Relaxed structures from a DFT study of interstitial H near the interface of GeO2 on Ge(110)

They can include metastable forms and reference structures, such as a clean host or a free molecule. Learned potentials proposed many of the starting structures, and made any amorphous part.

A periodic cell (Ge127H5O71, charge -1), relaxed in HSE06:
203
Lattice="11.3532 0 0 0 12.0419 0 -0.2367 0.3268 27.2834" pbc="T T T"
Ge 2.764 2.105 0.714
Ge 8.482 6.128 0.743
Ge 7.241 3.996 0.836
Ge 2.613 6.179 0.759
Ge 2.651 10.062 0.824
Ge 8.382 10.123 0.788
Ge 1.337 0.124 0.875
Ge 7.067 0.126 0.947
Ge 1.326 4.083 0.9
Ge 8.637 1.959 0.956
Ge 7.054 8.104 1.015
Ge 1.175 8.133 1.064
Ge 4.247 2.108 2.711
Ge 4.228 6.093 2.71
Ge 5.711 4.089 2.792
Ge 9.869 6.094 2.822
Ge 4.163 10.089 2.822
Ge 9.798 10.134 2.83
Ge -0.022 0.034 2.92
Ge 5.582 0.059 2.864
Ge -0.017 4.119 2.946
Ge 9.985 2.081 2.959
Ge 5.627 8.103 2.975
Ge 11.209 8.133 3.059
Ge 2.812 2.081 4.75
Ge 2.836 6.084 4.793
Ge 8.45 6.082 4.838
Ge 7.015 0.07 4.862
Ge 8.455 2.074 4.873
Ge 1.412 4.093 4.908
Ge 7.032 4.082 4.861
Ge 1.39 8.081 4.942
Ge 2.806 10.085 4.869
Ge 8.438 10.118 4.864
Ge 1.408 12.092 4.889
Ge 7.04 8.093 4.963
Ge 4.196 2.066 6.794
Ge 4.22 6.082 6.846
Ge 9.883 6.074 6.841
Ge 9.888 10.086 6.848
Ge 9.888 2.067 6.868
Ge -0.04 4.077 6.888
Ge 5.626 4.068 6.865
Ge -0.047 8.075 6.913
Ge 4.223 10.086 6.873
Ge -0.047 12.101 6.87
Ge 5.622 12.11 6.865
Ge 5.637 8.081 6.965
Ge 2.768 2.058 8.795
Ge 7.071 12.086 8.841
Ge 8.485 2.061 8.876
Ge 1.369 4.079 8.898
Ge 7.054 4.06 8.868
Ge 2.799 6.075 8.862
Ge 8.48 6.065 8.859
Ge 1.37 8.066 8.903
Ge 2.778 10.081 8.858
Ge 8.475 10.067 8.86
Ge 1.354 12.087 8.878
Ge 7.056 8.061 8.969
Ge 4.218 2.032 10.761
Ge 4.214 10.051 10.842
Ge 5.625 12.063 10.806
Ge 9.914 2.083 10.875
Ge -0.027 4.088 10.923
Ge 5.613 4.051 10.853
Ge 4.204 6.057 10.892
Ge 9.867 6.076 10.884
Ge -0.02 8.063 10.917
Ge 9.887 10.042 10.859
Ge -0.072 12.065 10.883
Ge 5.632 8.062 10.995
Ge 2.762 1.959 12.713
Ge 7.151 12.086 12.709
Ge 8.453 2.092 12.831
Ge 8.371 6.085 12.846
Ge 1.385 11.991 12.846
Ge 1.411 3.996 12.927
Ge 6.952 4.07 12.9
Ge 2.821 6.045 12.935
Ge 1.408 8.053 12.929
Ge 8.49 10.037 12.864
Ge 2.895 10.052 12.892
Ge 6.976 8.11 13.095
Ge 5.872 0.206 14.73
Ge 4.173 1.968 14.673
Ge 9.818 1.902 14.849
Ge 11.211 3.932 14.845
Ge 9.852 5.938 14.76
Ge -0.089 11.977 14.807
Ge 5.408 4.054 14.87
Ge -0.116 7.977 14.87
Ge 9.873 9.989 14.874
Ge 4.371 10.315 14.9
Ge 4.176 6.2 15.031
Ge 5.583 8.211 15.275
O 3.057 1.639 16.019
O 3.092 10.717 16.047
O 7.013 0.262 16.124
O 8.722 5.671 16.088
H 8.951 9.994 16.092
O 6.467 3.449 16.153
O 0.703 4.13 16.397
O 3.023 6.193 16.378
O 0.837 8.086 16.353
O 0.759 12.003 16.365
Ge 8.427 1.166 16.732
Ge 2.455 12.193 16.706
O 6.33 8.142 16.885
Ge 2.019 7.275 17.312
H 6.244 11.353 17.309
O 5.571 10.739 17.657
O 11.01 1.98 17.77
Ge 8.854 5.784 17.849
O 9.262 12.016 17.759
Ge 6.763 3.515 17.866
O 7.932 2.248 18.019
Ge 0.048 3.66 17.956
O 2.892 8.564 18.074
O 7.306 5.085 18.319
O 9.24 7.378 18.253
Ge 6.251 9.261 18.282
O 2.772 0.33 18.394
O 10.037 4.604 18.426
O 1.271 6.329 18.559
Ge 10.438 0.707 18.831
O 5.395 3.089 18.855
O 7.777 9.488 19.033
O 1.342 3.639 19.12
O 3.755 5.257 19.447
O 0.246 11.564 19.366
Ge 2.02 5.153 19.617
O 5.158 8.78 19.565
Ge 3.438 8.866 19.704
Ge 1.93 11.773 19.793
Ge 8.805 8.294 19.872
H 10.27 8.643 20.028
O 9.885 1.574 20.222
Ge 4.805 4.061 20.173
O 7.775 6.854 20.243
O 2.661 10.293 20.331
O 3.06 7.652 20.88
O 2.012 0.9 21.075
O 6.147 4.64 21.097
O 3.692 3.219 21.21
O 1.46 5.442 21.237
O 7.514 0.776 21.464
Ge 6.954 6.129 21.545
O 4.711 0.62 21.673
Ge 9.015 1.612 21.702
O 8.597 8.963 21.654
Ge 3.345 1.659 21.889
Ge 1.932 6.94 21.97
O 8.729 3.274 22.083
O 0.509 7.911 22.203
O 5.664 7.069 22.296
O 6.188 10.475 22.413
Ge 6.207 12.211 22.435
O 8.079 5.793 22.855
Ge 7.659 9.616 22.897
O 10.04 1.037 22.987
O -0.05 10.552 23.016
O 2.809 1.858 23.542
Ge 8.633 4.277 23.489
O 2.679 6.521 23.496
Ge 0.193 8.937 23.566
O 8.483 10.903 23.755
Ge 10.077 11.543 23.776
O 6.271 0.86 24.044
Ge 5.802 7.488 23.972
O 10.204 4.494 24.22
O 7.201 8.492 24.164
O 4.558 3.812 24.334
O 10.125 8.413 24.463
O 4.43 8.44 24.563
O 7.455 3.728 24.666
O 1.544 8.774 24.694
Ge 3.04 3.068 24.776
O 1.764 4.269 24.837
Ge 2.045 7.104 25.003
O 5.991 6.161 25.061
H 3.899 12.265 25.102
O 0.239 2.158 25.239
Ge 5.94 4.441 25.174
Ge 0.088 3.907 25.281
Ge 5.375 12.234 25.397
O 0.455 6.417 25.467
O 10.534 11.653 25.45
O 5.939 10.593 25.714
Ge 10.447 7.465 25.89
Ge 4.757 9.352 26.02
Ge 10.876 1.045 26.389
O 3.227 2.327 26.354
O 9.092 6.541 26.447
O 3.057 6.793 26.387
O 3.347 10.202 26.605
O 9.354 1.828 26.808
H 9.035 10.429 26.836
O 5.846 1.022 26.857
O 5.747 4.144 26.877
O -0.225 4.272 26.974
O 5.428 8.269 27.192
O 10.931 8.532 27.185

A periodic cell (Ge127H5O71, charge -1), relaxed in HSE06:
203
Lattice="11.3532 0 0 0 12.0419 0 -0.2367 0.3268 27.2834" pbc="T T T"
O 5.641 7.933 0.022
Ge 8.654 6.124 0.641
Ge 2.711 2.089 0.726
Ge 2.597 6.159 0.777
Ge 2.543 9.993 0.801
Ge 1.288 0.091 0.9
Ge 7.103 0.123 0.941
Ge 1.27 4.088 0.865
Ge 1.013 8.021 0.92
Ge 8.32 10.049 0.869
Ge 8.596 2.02 1.028
Ge 7.26 4.114 1
Ge 7.071 7.957 1.138
Ge 4.18 2.109 2.746
Ge 5.512 0.05 2.802
Ge 4.196 6.1 2.754
Ge 4.068 10.067 2.824
Ge 5.648 4.075 2.853
Ge 11.26 4.15 2.937
Ge 9.71 6.079 2.877
Ge 9.772 10.119 2.868
Ge 9.968 2.073 3.003
Ge 5.569 8.123 3.018
Ge 11.13 8.079 3.007
Ge 11.297 12.063 2.961
Ge 6.959 0.069 4.824
Ge 2.756 2.086 4.789
Ge 2.785 6.096 4.807
Ge 8.406 2.078 4.889
Ge 1.362 4.107 4.891
Ge 6.989 4.093 4.908
Ge 8.415 6.087 4.946
Ge 1.336 8.088 4.896
Ge 2.754 10.09 4.889
Ge 8.393 10.119 4.888
Ge 1.369 12.097 4.929
Ge 6.992 8.094 5.002
Ge 5.585 0.086 6.847
Ge 4.162 2.089 6.825
Ge 9.85 2.086 6.878
Ge 5.591 4.088 6.902
Ge 11.276 4.096 6.889
Ge 4.19 6.105 6.851
Ge 9.849 6.093 6.933
Ge 11.27 8.094 6.898
Ge 4.189 10.101 6.883
Ge 9.848 10.107 6.867
Ge 11.264 12.12 6.897
Ge 5.606 8.105 7.001
Ge 2.745 2.09 8.836
Ge 7.044 12.126 8.822
Ge 8.457 2.098 8.881
Ge 1.344 4.111 8.894
Ge 7.035 4.098 8.893
Ge 2.772 6.109 8.859
Ge 1.341 8.099 8.894
Ge 2.753 10.113 8.868
Ge 8.449 10.106 8.882
Ge 1.332 12.121 8.893
Ge 8.466 6.1 8.959
Ge 7.04 8.093 8.993
Ge 4.198 2.089 10.81
Ge 4.225 10.103 10.829
Ge 5.616 12.123 10.795
Ge 9.898 2.131 10.867
Ge -0.049 4.134 10.92
Ge 5.606 4.098 10.87
Ge 4.191 6.098 10.88
Ge -0.041 8.113 10.923
Ge 9.88 10.098 10.872
Ge -0.079 12.126 10.898
Ge 9.847 6.12 10.999
Ge 5.622 8.099 11.005
Ge 7.158 12.135 12.687
Ge 2.781 2.068 12.801
Ge 8.46 2.14 12.83
Ge 1.409 12.084 12.844
Ge 1.367 4.079 12.93
Ge 6.938 4.101 12.922
Ge 2.79 6.106 12.898
Ge 1.445 8.148 12.893
Ge 2.904 10.15 12.858
Ge 8.487 10.081 12.874
Ge 8.373 6.109 13.009
Ge 6.983 8.149 13.092
Ge 5.881 0.275 14.697
Ge 4.199 2.042 14.786
Ge 9.884 1.956 14.809
Ge -0.032 8.072 14.841
Ge 4.37 10.39 14.848
Ge -0.045 12.012 14.799
Ge -0.13 4.012 14.9
Ge 5.438 4.151 14.908
Ge 9.911 6.076 14.931
Ge 9.895 10.043 14.862
Ge 4.148 6.254 14.956
Ge 5.529 8.269 15.175
O 7.068 0.381 16.065
O 3.102 1.646 16.132
H 9.014 10.036 16.112
O 3.162 10.721 16.092
O 6.693 3.999 16.158
O 3.039 6.24 16.346
O 0.863 4.076 16.38
O 0.819 8.118 16.406
O 0.796 11.966 16.363
O 9.099 6.308 16.504
Ge 8.504 1.236 16.674
Ge 2.481 12.177 16.749
O 6.189 8.192 16.836
H 6.39 11.467 17.167
Ge 2.066 7.323 17.296
O 5.695 10.921 17.586
O 9.279 12.083 17.744
O -0.147 1.935 17.81
Ge 6.932 3.7 17.849
O 8.038 2.378 17.918
Ge 0.308 3.592 17.96
O 2.972 8.591 18.055
Ge 9.19 5.804 18.165
Ge 6.182 9.367 18.155
O 2.758 0.261 18.452
O 10.321 4.544 18.496
O 7.624 5.122 18.566
O 1.379 6.355 18.567
O 5.507 3.182 18.708
Ge 10.466 0.722 18.835
O 7.799 9.296 18.812
O 1.593 3.65 19.121
O 9.536 7.133 19.242
O 0.205 11.539 19.419
O 3.891 5.267 19.534
O 5.164 9.113 19.543
Ge 2.145 5.211 19.644
Ge 3.458 8.927 19.695
Ge 1.887 11.743 19.848
Ge 8.322 8.136 19.995
Ge 4.865 3.954 20.128
O 9.898 1.626 20.188
O 6.984 7.104 20.412
O 2.55 10.235 20.386
O 3.265 7.636 20.83
O 2.022 0.858 21.138
O 3.795 3.056 21.134
O 6.257 4.413 21.09
O 1.557 5.532 21.245
O 7.547 0.637 21.313
O 8.838 8.948 21.449
O 4.726 0.426 21.644
Ge 8.98 1.581 21.648
H 7.668 3.429 21.62
Ge 6.795 5.966 21.691
Ge 3.423 1.543 21.907
Ge 2.103 7.022 21.959
O 8.498 3.189 22.059
O 0.791 8.149 22.136
O 6.345 10.312 22.211
Ge 6.275 12.055 22.323
O 8.291 5.8 22.569
O 5.463 6.568 22.632
Ge 7.815 9.521 22.758
O 10.028 1.076 22.933
O 0.187 10.764 23.096
O 2.848 6.611 23.477
Ge 0.438 9.113 23.541
O 8.633 10.813 23.543
O 3.024 1.8 23.578
Ge 10.153 11.61 23.762
O 6.409 0.674 23.931
O 7.306 8.291 23.864
O 10.364 4.184 23.961
Ge 8.821 4.994 24.041
Ge 5.793 7.445 24.093
O 10.289 8.583 24.263
O 4.688 3.834 24.432
O 4.511 8.504 24.627
O 7.534 4.005 24.691
O 1.881 4.189 24.729
O 1.692 8.843 24.748
Ge 3.183 3.03 24.818
Ge 2.138 7.137 24.969
O 0.531 6.402 25.066
H 4.043 12.225 25.069
Ge 0.21 3.844 25.181
O 9.102 6.279 25.228
O 0.336 2.097 25.317
O 6.059 6.268 25.327
Ge 5.995 4.528 25.35
Ge 5.521 12.166 25.35
Ge 10.451 7.337 25.492
O 10.34 11.734 25.475
O 6.039 10.52 25.732
Ge 4.796 9.365 26.143
O 3.28 2.3 26.404
O 3.054 6.756 26.391
Ge 10.814 1.077 26.451
O 6.051 1.025 26.732
O 3.402 10.267 26.667
O -0.16 4.419 26.803
O 9.384 2.005 26.875
H 9.017 10.343 26.944
O 5.783 4.122 27.009
O 10.783 8.167 27

A periodic cell (Ge254H9O142, charge +1), relaxed in HSE06:
405
Lattice="11.3532 12.0419 0 -11.3532 12.0419 0 -0.2367 0.3268 27.2834" pbc="T T T"
Ge -2.882 6.135 0.74
Ge -8.6 14.149 0.712
Ge 2.766 14.145 0.701
Ge -2.878 18.164 0.745
Ge 2.61 6.174 0.765
Ge -8.705 10.07 0.807
Ge -2.967 10.108 0.817
Ge 2.663 10.07 0.819
Ge 8.403 10.112 0.808
Ge 2.611 18.199 0.77
Ge 1.312 4.084 0.882
Ge -10.03 12.168 0.857
Ge -4.267 12.164 0.926
Ge 1.333 12.164 0.869
Ge 7.09 12.161 0.919
Ge -4.108 16.034 0.904
Ge 7.257 16.031 0.879
Ge 1.309 16.11 0.879
Ge 1.183 8.143 1.049
Ge 7.058 8.104 1.038
Ge -2.711 14.002 0.98
Ge 8.65 14 0.972
Ge 1.186 20.169 1.044
Ge -4.312 8.101 1.052
Ge 4.221 6.106 2.719
Ge -7.115 14.162 2.713
Ge 4.249 14.162 2.707
Ge 4.224 18.139 2.722
Ge -1.487 6.106 2.824
Ge -7.2 10.1 2.812
Ge -1.545 10.137 2.845
Ge 4.167 10.104 2.818
Ge -5.781 12.111 2.828
Ge 5.586 12.112 2.829
Ge -5.656 16.145 2.828
Ge 5.712 16.144 2.812
Ge -1.482 18.145 2.824
Ge -1.54 22.18 2.843
Ge -0.016 0.043 2.918
Ge -0.019 4.13 2.937
Ge -0.019 12.083 2.924
Ge -0.02 16.166 2.935
Ge -1.357 2.087 2.967
Ge -5.743 8.111 2.998
Ge -0.137 8.14 3.05
Ge 5.621 8.111 2.985
Ge -1.361 14.128 2.971
Ge -0.132 20.18 3.047
Ge 2.832 6.106 4.798
Ge -4.346 12.13 4.834
Ge 7.014 12.133 4.837
Ge -8.542 14.144 4.76
Ge 2.817 14.142 4.755
Ge 2.834 18.145 4.798
Ge 1.412 4.117 4.899
Ge -2.9 6.101 4.855
Ge 1.39 8.102 4.94
Ge -8.548 10.102 4.864
Ge -2.918 10.137 4.868
Ge 2.807 10.101 4.863
Ge 8.439 10.137 4.865
Ge -9.94 12.112 4.887
Ge 1.416 12.112 4.888
Ge -2.903 14.129 4.872
Ge 8.457 14.132 4.87
Ge -4.316 16.144 4.879
Ge 7.038 16.144 4.874
Ge 1.415 16.155 4.896
Ge -2.899 18.142 4.852
Ge 1.391 20.142 4.939
Ge -4.313 8.112 4.974
Ge 7.044 8.113 4.966
Ge 4.224 6.114 6.841
Ge -1.465 10.12 6.85
Ge -5.734 12.136 6.844
Ge 5.622 12.137 6.844
Ge -7.154 14.141 6.805
Ge 4.202 14.141 6.805
Ge 4.225 18.154 6.843
Ge -1.464 22.161 6.848
Ge -1.459 2.096 6.859
Ge -0.039 4.106 6.881
Ge -1.467 6.104 6.869
Ge -0.049 8.106 6.912
Ge -7.129 10.111 6.864
Ge 4.226 10.113 6.863
Ge -11.395 12.129 6.865
Ge -0.041 12.129 6.866
Ge -1.461 14.136 6.857
Ge -5.726 16.141 6.873
Ge -0.039 16.145 6.877
Ge 5.63 16.141 6.871
Ge -1.465 18.145 6.865
Ge -0.047 20.147 6.91
Ge -5.712 8.109 6.973
Ge 5.642 8.109 6.966
Ge 2.799 6.114 8.849
Ge -8.573 10.113 8.848
Ge 2.781 10.114 8.845
Ge -4.282 12.133 8.816
Ge 7.072 12.135 8.818
Ge -8.582 14.139 8.813
Ge 2.773 14.14 8.814
Ge 1.371 4.12 8.887
Ge -2.864 6.106 8.906
Ge 1.366 8.103 8.903
Ge -2.876 10.115 8.862
Ge 8.477 10.114 8.859
Ge -9.99 12.125 8.87
Ge 1.364 12.126 8.872
Ge -2.868 14.143 8.855
Ge 8.486 14.144 8.858
Ge -4.289 16.145 8.863
Ge 7.064 16.146 8.866
Ge 1.372 16.161 8.884
Ge -2.864 18.147 8.9
Ge 2.801 18.155 8.852
Ge 1.367 20.143 8.902
Ge -4.287 8.103 8.972
Ge 7.066 8.103 8.965
Ge -1.439 2.132 10.849
Ge -7.111 10.103 10.813
Ge 4.243 10.107 10.807
Ge -5.724 12.121 10.782
Ge 5.631 12.126 10.785
Ge -7.138 14.134 10.793
Ge 4.215 14.137 10.797
Ge -1.435 14.173 10.844
Ge -5.732 16.141 10.837
Ge 5.626 16.141 10.844
Ge -0.037 4.134 10.903
Ge 4.21 6.102 10.869
Ge -0.029 8.112 10.919
Ge -1.454 10.102 10.856
Ge -0.058 12.126 10.875
Ge -0.034 16.177 10.901
Ge 4.212 18.143 10.873
Ge -0.027 20.154 10.917
Ge -1.456 22.143 10.853
Ge -0.062 24.168 10.87
Ge -1.494 6.12 10.964
Ge -5.709 8.1 10.991
Ge 5.641 8.102 10.983
Ge -1.493 18.163 10.957
Ge -4.19 12.125 12.676
Ge 7.163 12.132 12.68
Ge -8.453 10.148 12.833
Ge 2.906 10.147 12.829
Ge -9.942 12.088 12.823
Ge 1.42 12.089 12.828
Ge -8.567 14.112 12.781
Ge 2.794 14.115 12.793
Ge -2.894 14.174 12.795
Ge 8.466 14.177 12.81
Ge 1.37 4.077 12.916
Ge 2.793 6.104 12.881
Ge 1.451 8.146 12.885
Ge -2.853 10.077 12.857
Ge 8.495 10.082 12.852
Ge -4.409 16.138 12.888
Ge 1.374 16.122 12.915
Ge 6.945 16.138 12.9
Ge 2.804 18.146 12.891
Ge 1.453 20.183 12.885
Ge -2.974 6.104 12.983
Ge -2.984 18.152 12.966
Ge -4.36 8.145 13.088
Ge 6.988 8.152 13.078
Ge -5.486 12.302 14.677
Ge 5.873 12.305 14.686
Ge -1.483 1.942 14.801
Ge -0.031 8.055 14.83
Ge -1.447 10.034 14.847
Ge -6.996 10.379 14.825
Ge 4.354 10.386 14.827
Ge -0.044 12.008 14.78
Ge -1.487 13.978 14.779
Ge -7.156 14.074 14.769
Ge 4.206 14.082 14.786
Ge -0.039 20.107 14.822
Ge -1.455 22.083 14.84
Ge -0.045 24.052 14.78
Ge -0.139 3.995 14.882
Ge -1.442 6.062 14.916
Ge 4.148 6.249 14.941
Ge -0.161 16.044 14.862
Ge -5.922 16.187 14.868
Ge 5.449 16.191 14.897
Ge -1.455 18.117 14.896
Ge 4.15 18.292 14.962
Ge -5.827 8.27 15.18
Ge 5.516 8.268 15.169
H -2.338 10.032 16.09
H 9.007 10.033 16.084
O -8.187 10.699 16.088
O 3.12 10.706 16.052
O -4.336 12.404 16.074
O 7.034 12.388 16.074
O -8.233 13.667 16.128
O 3.12 13.671 16.137
O -4.657 16.047 16.113
O 6.728 16.043 16.122
O 3.056 6.229 16.346
O -10.553 11.968 16.34
O 3.02 18.277 16.335
O 0.854 4.065 16.361
O 0.809 8.084 16.399
O 0.779 12.006 16.356
O 0.813 16.116 16.354
O 0.794 20.147 16.392
O -2.242 6.293 16.497
O -2.279 18.35 16.471
Ge -2.889 13.262 16.639
Ge -8.869 12.158 16.738
Ge 2.472 12.165 16.735
Ge 8.471 13.258 16.659
O -5.195 8.224 16.852
O 6.12 8.198 16.853
H -5.019 11.462 17.226
H 6.311 11.461 17.206
Ge 2.061 7.298 17.288
Ge 2.028 19.339 17.289
O 5.605 10.928 17.625
O -5.7 10.945 17.699
O -2.138 12.067 17.733
O 9.248 12.068 17.73
O -0.179 1.928 17.795
O -0.253 13.996 17.792
Ge -4.433 15.743 17.799
Ge 6.924 15.735 17.821
Ge 0.305 3.577 17.941
O -3.321 14.427 17.88
O 8.015 14.401 17.905
Ge 0.244 15.644 17.927
O 2.928 8.577 18.074
Ge -2.204 17.863 18.134
O 2.9 20.605 18.087
Ge -2.163 5.788 18.159
Ge -5.236 9.363 18.205
Ge 6.082 9.366 18.179
O -8.624 12.273 18.448
O 2.712 12.264 18.448
O -1.006 4.554 18.51
O -1.078 16.605 18.501
O -3.769 17.168 18.542
O 1.315 18.355 18.536
O -3.729 5.104 18.553
O 1.396 6.326 18.57
O 5.451 15.239 18.609
O -5.859 15.195 18.652
O 7.706 9.311 18.828
Ge -0.948 12.761 18.798
Ge 10.431 12.757 18.814
O -3.62 9.289 18.872
O 1.627 3.61 19.069
O 1.539 15.648 19.074
O -1.847 7.124 19.244
O -1.882 19.188 19.23
O 0.126 11.554 19.429
O 0.151 23.556 19.392
O 3.831 17.314 19.472
Ge 2.154 5.166 19.628
O 3.908 5.243 19.584
O -6.265 9.047 19.576
O 5.083 9.078 19.581
Ge 2.094 17.207 19.601
Ge -7.976 8.884 19.731
Ge 3.372 8.895 19.728
Ge -9.523 11.71 19.823
Ge 1.822 11.72 19.833
Ge -3.073 8.099 20.009
Ge 4.799 15.979 20.041
Ge -3.083 20.199 19.987
Ge -6.493 15.923 20.089
O -1.474 1.625 20.177
O -1.564 13.658 20.178
O -4.405 7.062 20.42
O -8.871 10.214 20.402
O 2.445 10.204 20.394
O -4.413 19.151 20.435
O 3.137 7.63 20.894
O 3.123 19.663 20.892
O 3.675 15.087 21.004
O -5.061 16.368 21.05
O 6.148 16.399 21.046
O -9.423 12.894 21.101
O 1.945 12.867 21.132
O -7.53 15.029 21.125
O 1.529 5.429 21.227
O 1.497 17.466 21.21
O -3.968 12.722 21.303
O 7.518 12.752 21.334
O -2.583 21.018 21.446
O -2.569 8.905 21.483
Ge -4.668 5.887 21.647
O 4.674 12.521 21.642
Ge -2.438 13.441 21.62
H -3.724 15.463 21.593
Ge -4.658 17.975 21.645
O -6.77 12.375 21.715
Ge 9 13.606 21.65
Ge 3.34 13.612 21.849
Ge -8.034 13.556 21.893
Ge 1.969 6.935 21.971
Ge 1.967 18.956 21.967
O -2.656 3.198 22.092
O -2.937 15.144 22.117
O 0.562 7.942 22.176
O -5.072 10.28 22.198
O 6.284 10.382 22.197
O 0.548 19.94 22.187
Ge -5.199 12.008 22.341
Ge 6.225 12.128 22.313
O 5.339 6.442 22.601
O -5.987 6.538 22.592
O -3.209 17.718 22.62
O -3.271 5.714 22.688
Ge 7.712 9.53 22.737
Ge -3.621 9.468 22.767
O 10.004 12.982 22.924
O 0.001 10.579 23.033
O -1.436 13.043 22.957
O 0.007 22.561 23.047
Ge -2.725 4.242 23.462
O 2.663 6.513 23.515
O -8.487 13.888 23.54
O 2.9 13.902 23.51
O 2.664 18.515 23.504
Ge 0.25 8.946 23.559
O -2.831 10.779 23.573
Ge -2.757 16.332 23.558
Ge 0.232 20.935 23.574
O 7.206 8.203 23.728
O 8.543 10.708 23.68
Ge -1.278 11.503 23.774
Ge 10.089 11.482 23.76
O -4.108 8.254 23.889
O -5.002 12.731 23.916
O 6.377 12.775 23.927
Ge 5.717 7.361 24.032
Ge -5.593 7.354 24.064
O -1.131 16.382 24.08
O -1.16 4.496 24.185
O -1.201 8.432 24.423
O -6.811 15.917 24.378
O 4.57 15.925 24.367
O -1.218 20.393 24.422
O -6.889 8.41 24.589
O 4.448 8.426 24.572
O 7.442 15.776 24.641
O 1.578 8.778 24.701
O -3.952 15.801 24.675
O 1.551 20.751 24.73
O 1.738 4.24 24.798
Ge -8.318 15.107 24.778
Ge 3.081 15.103 24.762
O 1.753 16.253 24.775
Ge 2.025 7.091 25.02
H 3.992 12.262 25.019
Ge 2.016 19.065 25.012
H -7.374 12.281 25.053
O 0.195 2.126 25.184
O 0.195 14.126 25.179
Ge 0.1 15.874 25.248
O -5.24 18.228 25.246
Ge 0.065 3.875 25.253
O -5.243 6.169 25.277
Ge -5.9 12.18 25.336
Ge 5.467 12.178 25.311
Ge -5.462 16.508 25.286
Ge 5.96 16.48 25.252
O 10.438 11.645 25.447
O 0.411 18.385 25.42
O 0.432 6.426 25.455
O -0.962 11.65 25.459
O -5.378 10.522 25.634
O 5.989 10.512 25.593
Ge -0.912 7.495 25.88
Ge -0.912 19.472 25.879
Ge -6.602 9.347 26.043
Ge 4.764 9.356 26.035
O 3.222 14.344 26.331
O -8.131 14.356 26.345
Ge -0.507 1.037 26.373
O -2.278 6.595 26.437
O 3.059 6.774 26.383
Ge -0.515 13.072 26.398
O -2.281 18.56 26.426
O 3.044 18.762 26.379
O -7.983 10.256 26.586
O 3.388 10.257 26.598
O -5.364 13.046 26.74
O 5.954 13.013 26.752
O -2.003 13.92 26.804
O 9.354 13.906 26.801
O -0.229 4.26 26.941
H -2.325 10.393 26.859
H 9.05 10.399 26.853
O 5.764 16.082 26.924
O -0.229 16.265 26.923
O -5.623 16.119 26.954
O -0.395 8.574 27.146
O -5.956 8.285 27.237
O 5.432 8.277 27.2
O -0.411 20.542 27.155
